DFT results

formula & functional & remark & elastic stiffness coefficient c$_{44}$ [GPa] & Voigt-Reuss-Hill Poisson ratio ν$_{VRH}$ & longitudinal wave velocity of the polycrystalline aggregate [km s⁻¹] & speed of sound (shear waves, polycrystal) [km s⁻¹] & Θ$_D$ (elastic) [K] & measured \\
\hline
wurtzite CdO & DFT-PBEsol & doubtful & 17.83 & 0.426 & 4.355 & 1.566 & 208.9 & CdO (Fm-3m): Debye temperature 450 K \\